scalar-relativistic Hartree-Fock run on two-atom system of uncharged B and O in free space, zero of energy at infinitely separated atoms, lowest electronic state obtained (remark: not checked against measurements) finished: interaction energy (0.05 Å apart) = 8370.8 eV, interaction energy (0.07 Å apart) = 5375.3 eV, interaction energy (0.1 Å apart) = 3246.2 eV, interaction energy (0.125 Å apart) = 2302.1 eV, interaction energy (0.15 Å apart) = 1698.4 eV, interaction energy (0.2 Å apart) = 997.1 eV
r²SCAN with a full core hole run on amorphous InGaZnO4, hydroxyl's O at interstitial H (charge +1) (remark: such values missed their lab check; a learned potential made the glass; some sites aren't minima in HSE06; some sites include a lasting rearrangement of the glass) finished: scatter (1σ) of the shift of the centroid of the O K-edge absorption (over 61 sites) = 0.19 eV, shift of the centroid of the O K-edge absorption (relative to the same atom without the defect, mean over the 4 sites where it's bonded to 1 Ga and 1 Zn) = 0.82 eV, shift of the centroid of the O K-edge absorption (relative to the same atom without the defect, mean over the 7 sites where it's bonded to 1 Ga and 2 Zn) = 0.82 eV, shift of the centroid of the O K-edge absorption (relative to the same atom without the defect, mean over the 6 sites where it's bonded to 2 In and 1 Ga) = 0.95 eV, shift of the centroid of the O K-edge absorption (relative to the same atom without the defect, mean over the 4 sites where it's bonded to 2 In and 1 Zn) = 0.87 eV, shift of the centroid of the O K-edge absorption (relative to the same atom without the defect, mean over the 3 sites where it's bonded to 3 In) = 0.87 eV
CCSD(T)//ωB97X-D3(BJ) run on the gas-phase dissociative electron attachment e⁻ + Nb(NtBu)H2 → NbH2⁻ + NtBu (remark: not checked against measurements; some of this molecule's thresholds have a large triples correction) finished: thermochemical threshold energy at 0 K = 5.00 eV
r²SCAN-D4//ωB97X-D3(BJ) run on TiF3(NH2) → TiF3 + NH2 (gas phase) (remark: not checked against measurements) finished: bond dissociation energy at 0 K = 3.66 eV
r2SCAN run on amorphous Ga-Zn-O with Ga:Zn = 1:1, Ga atom (neighbours O at 1.82, 1.83, 1.84 and 1.88 Å; H at 2.08 Å; nearest metal Zn at 2.87 Å; 2.0 Å from the defect) at an O vacancy holding two H (charge +1; as two H on metals; the missing O was bonded to 2 Ga and 1 Zn; nearest metals Ga at 2.0 Å, Zn at 2.0 Å, Ga at 2.4 Å, Zn at 3.1 Å and Ga at 3.2 Å) (remark: a learned potential made the glass; the structure isn't a minimum in HSE06; this form is never the stable one in HSE06) finished: net s spin on the atom (in its PAW sphere) = -0.002 electrons, net p spin on the atom (in its PAW sphere) = 0.003 electrons, net d spin on the atom (in its PAW sphere) = 0.011 electrons
HSE06 ΔSCF on r²SCAN+rVV10 geometries run on amorphous SiO2 with 4.1 OH per nm², C atom (in C6H16N, which has no bond to the surface; bonded to 2 H, N and C; one of 3 alike) of reacted NEt3 (turned into C6H16N (with H from the slab, with no bond to the surface)), coverage 0.69 per nm² (remark: not checked against measurements; one small patch, and a learned potential made the glass; the surface is metastable, as it has a lower form; other products may be lower) finished: core-level C 1s binding-energy shift (relative to C bonded to 2 H, N and C in gaseous NEt3) = 0.78 eV
optB88-vdW//rev-vdW-DF2 run on HCOO* dissociation to CO2* + H* at the (110) surface of tungsten (remark: not checked against measurements) finished: reaction energy (each species adsorbed separately) = -0.11 eV
B2GP-PLYP-D3(BJ)//ωB97X-D3(BJ) run on gas-phase dissociative electron attachment e⁻ + InMe(OMe)2 → In(OMe)2 + CH3⁻ (remark: not checked against measurements) finished: thermochemical threshold energy at 0 K = 2.58 eV
rev-vdW-DF2 with HSE06 band edges run on zircon-type HfSiO4, substitutional B on the Si site, using elemental reference phases for the atomic chemical potentials (remark: not checked against measurements) finished: formation energy with Fermi level in mid gap = 1.56 eV, most stable charge with Fermi level in mid gap = -1 e
rev-vdW-DF2 run on CH3CH2O* dissociation to CH3CHO* + H* at the (110) surface of molybdenum finished: C-H distance in the transition state (breaking bond) = 1.56 Å, magnitude of the transition state's imaginary frequency (rigid slab) = 948 cm-1, net Bader charge on the adsorbate in the transition state = -0.81 e, zero-point correction to the forward barrier = -0.19 eV
HSE06 ΔSCF on r²SCAN geometries run on amorphous indium gallium zinc oxide with an atomic ratio of In:Ga:Zn = 3:2:1, O atom (neighbours Ga at 1.89 Å (which has 3 O), Zn at 1.93 Å (4 O), In at 2.11 Å (5 O); 3.18 Å from the defect) at an O vacancy (charge 0; the missing O was bonded to 2 In, 1 Ga and 1 Zn; nearest metals Zn at 1.7 Å, Ga at 1.7 Å, In at 2.6 Å, In at 3.0 Å and In at 3.7 Å) (remark: not checked against measurements; a learned potential made the glass) finished: core-level O 1s binding-energy shift (relative to its element's mean in the defect-free film) = -0.63 eV
r2SCAN run on amorphous In-Ga-O with In:Ga = 3:1, O atom (bonded to 2 In and 1 Ga; 2.67 Å from the defect) at an O vacancy holding one H (charge -1; as H on metal; the missing O was bonded to 2 In and 2 Ga; nearest metals Ga at 2.0 Å, In at 2.2 Å, In at 2.4 Å, Ga at 2.5 Å and Ga at 3.3 Å) (remark: not checked against measurements; a learned potential made the glass; it may ionize in a larger cell; metals trap two of the electrons, and in HSE06 such forms are almost never as stable as charge +1; includes a lasting rearrangement of the glass; without the cell's charged background, about 0.2 eV higher per unit of positive charge; with the core hole its sign may differ) finished: initial-state O 1s binding-energy shift (relative to its element's mean in the defect-free film) = 0.14 eV, initial-state O 1s binding-energy shift (relative to the same atom without the defect) = 0.31 eV
r2SCAN run on amorphous indium gallium zinc oxide with an atomic ratio of In:Ga:Zn = 1:4:1, O atom (bonded to 3 Ga at 1.83 to 1.98 Å), melt-quench model no. 1, without defects (remark: such values missed their lab check; a learned potential made the glass) finished: quadrupole coupling C_Q of ¹⁷O = 4.90 MHz, field-gradient asymmetry η = 0.55
r²SCAN+rVV10 run on Si(100)-(2×1), with one H on each dimer atom, reaction Si-H* + HfI4 → Si-I* + HfHI3, 1.18 nm² cell (remark: this method missed its lab check on barriers) finished: activation barrier (from the adsorbed state) = 1.01 eV, transition-state energy (relative to the separated reactants) = 0.56 eV
optB88-vdW//rev-vdW-DF2 run on reaction 2 Ru(Me-amd)2(CO)2(g) + 4 SiHCl3(g) → Ru2Si3(s) + SiCl4(g) + 4 CH3NCCH2(g) + 4 HCN(g) + 4 CO(g) + 4 H2(g) + 8 HCl(g), Me-amd: N,N'-dimethylacetamidinate (remark: this method missed its lab check, putting depositions too far uphill) finished: electronic reaction energy = 21.27 eV, reaction free energy with each gas at 1 bar (200 °C) = 6.15 eV, reaction free energy with each gas at 1 bar (300 °C) = 3.46 eV, reaction free energy with each gas at 1 bar (400 °C) = 0.78 eV
rev-vdW-DF2//r²SCAN+rVV10 run on amorphous Al2O3 surface with an OH density of 7.2 nm⁻², reaction [C2H3O2]* + MoOF4 → F* + [C2H3O2]MoOF3* at a full inhibitor layer of acetic acid (bound by AcOH + OH* → C2H3O2* + H2O; 5.4 per nm²), less one molecule per cell,, simulation cell cross-section 1.11 nm² (remark: not checked against measurements; an unconfirmed saddle; one patch of a glass that a learned potential made; the reference layer relaxed to a lower form; the slab has a lower form) finished: transition-state energy (relative to the separated reactants) = -0.07 eV, activation barrier (from the adsorbed state) = 0.79 eV
r2SCAN run on amorphous In2O3, O atom (bonded to 3 In at 2.08 to 2.22 Å), defect-free, quenched sample 4 (remark: such values missed their lab check; a learned potential made the glass) finished: quadrupole coupling C_Q of ¹⁷O = 4.18 MHz, field-gradient asymmetry η = 0.40
rev-vdW-DF2 run on decomposition of chemisorbed or physisorbed CH2CH to surface-bound CH2C and H on N/Ti-terminated TiN(100) (remark: this method missed its lab check) finished: activation barrier from the adsorbed reactant = 1.17 eV
HSE06 run on C (Fd-3m), Ir on C's site, in its lowest form at each charge finished: lowest principal value of the elastic dipole (positive if it expands the crystal) (charge -1, Fermi level at the valence band top) = 36.0 eV, middle principal value of the elastic dipole (positive if it expands the crystal) (charge -1, Fermi level at the valence band top) = 36.0 eV, highest principal value of the elastic dipole (positive if it expands the crystal) (charge -1, Fermi level at the valence band top) = 51.9 eV
r2SCAN run on amorphous Ga-Zn-O with Ga:Zn = 2:1, O atom (bonded to 2 Ga and 1 Zn; 1.59 Å from the defect) at interstitial H (charge +1; as a hydroxyl; nearest metals Zn at 2.2 Å, Zn at 2.4 Å, Zn at 2.5 Å, Ga at 2.7 Å and Zn at 2.9 Å) (remark: such values missed their lab check; a learned potential made the glass) finished: quadrupole coupling C_Q of ¹⁷O = 3.43 MHz, field-gradient asymmetry η = 0.42
r2SCAN run on wurtzite Al0.67Sc0.33N containing 2.08 at.% gadolinium relative to total cations, zero external stress, random alloy modelled by one Al31Sc16GdN48 SQS, no domain walls (remark: not checked against measurements) finished: piezoelectric constant e33 = 2.43 C/m², piezoelectric constant e31 = -0.69 C/m², piezoelectric constant e15 = -0.25 C/m², piezoelectric constant e31,f of a clamped film = -2.21 C/m²
PBEsol on r²SCAN geometries run on Ge on Ta's site in amorphous Ta4N5, mean over sites (remark: not checked against measurements; a learned potential made the glass; sites were chosen for an easy hop of the host's atom) finished: binding energy to a neighbouring Ta vacancy (positive if they attract) = 0.03 eV, barrier to hop into a neighbouring Ta vacancy = 0.74 eV, activation energy of the vacancy hop relative to Ta's own (barrier difference less binding) = -0.46 eV
RPBE run on Pt diffusion in the Σ9 symmetric tilt grain boundary of fcc Cu with (221) boundary plane and [1-10] tilt axis (remark: the same calculation in r2SCAN missed its lab check) finished: segregation energy from its most stable site in bulk Cu (negative if bound) = -0.06 eV
rev-vdW-DF2 run on Al(Me-amd)(CH3) adsorbed on Ru(10-11), Me-amd: N,N'-dimethylacetamidinate finished: C-C bond length within the adsorbate = 1.51 Å